Computed values

TaF5 adsorbed on α-cristobalite SiO2(101) with 2.4 OSiMe3 and 2.4 OH per nm², coverage 0.61 per nm², intact / HSE06-D3//r2SCAN+rVV10 (remark: not checked against measurements; distant slab atoms move, so it may depend on the cell's size; one of several forms of this termination; counts from the monomer, though the vapour can be largely dimers) / adsorbate binding energy E$_{b}$ (more negative = stronger binding): -1.16 eV